compound & system & functional & shortest S-Ni distance [Å] & Bader charge of the S solute [e] & expansion normal to the boundary, relative to the clean one [Å] \\
\hline
CsCl-type NiAl bicrystal with S-for-Al substitution at its Σ5 (210)[001] symmetric tilt boundary & 1.36 at/nm² of solute & DFT-r2SCAN & 2.22 & -0.80 & -0.01 \\